DFT results

gas-phase ion-pair formation e⁻ + MoCl4(NCMe) → MoCl3(NCMe)⁺ + Cl⁻ + e⁻, NCMe: acetonitrile by ωB97M-V//ωB97X-D3(BJ) (remark: not checked against measurements) => E_th (thermochemical, 0 K) 6.81 eV
cyclo[C(CHCH₃)CHCHCHCH](ads) → CH₃CHC(CH)CHCHCH(ads) on the Si-terminated (111) surface of CoSi₂ by rev-vdW-DF2 (remark: this method missed its lab check) => reaction barrier measured from the adsorbed reactant 0.91 eV, transition-state energy relative to the gas-phase reactant -0.77 eV
gas-phase dissociation MoF5(NHMe)⁻ → MoF4(NHMe) + F⁻ by ωB97M-V//ωB97X-D3(BJ) (remark: not checked against measurements) => dissociation energy at 0 K 3.38 eV
added Mo atom in a-Si₄O₅N₂, charge q = +1, average of all cells by r2SCAN meta-GGA (remark: a learned potential made the glass; a saddle is unconfirmed) => Bader net charge q_B of Mo at the top of the migration barrier 1.00 e, transition-state total magnetic moment for migration 3 μ_B, shortest interatomic distance to Mo at the migration transition state 2.19 angstrom, deformation energy of the glass at the diffusion transition state 1.83 eV